triclinic In3AlSc2N6 (P1), (010) plane strained biaxially by +0.75%; PBE; cell volume per atom 14.7 Å^3/atom
monoclinic ordered Al0.2Ga0.8P0.2As0.8 (Cm); PBE; cell volume per atom 23.1 Å^3/atom